formula	method	remark	k$_{AF}$ (T = 100 K) [W m-1 K-1]	k$_{AF}$ (T = 150 K) [W m-1 K-1]	k$_{AF}$ (T = 200 K) [W m-1 K-1]	k$_{AF}$ (T = 250 K) [W m-1 K-1]	k$_{AF}$ (T = 400 K) [W m-1 K-1]	k$_{AF}$ (T = 500 K) [W m-1 K-1]
non-crystalline Hf$_{0.6}$Al$_{0.4}$O$_{0.72}$N$_{0.72}$	r²SCAN+rVV10	a learned potential made the glass; this method failed its lab check; its conductivities tend to be low	0.338	0.482	0.602	0.694	0.854	0.907